When YSc2Ni4Si4 (space group Immm) is calculated with r²SCAN, the worst-axis ρ0λ is 37.2 ×10⁻¹⁶ Ω m². We ran r²SCAN on HgMn₄PaS₈ (space group R3m) and found that its worst-axis ρ0λ is 194 ×10⁻¹⁶ Ω m² and its spin polarisation of the current is 100 %.